DFT results

compound & space group & method & energy of formation [eV per atom] \\
\hline
rock-salt strontium polonide & - & PBE & -1.49 \\
Ba2AcNbO6 & P21 & r²SCAN & -3.22 \\
cubic Cl6Cs2IrRb & Fm-3m, no. 225 & r2SCAN+rVV10 & -1.74 \\
CaBeF4 & I41/amd & r2SCAN+rVV10 & -3.94 \\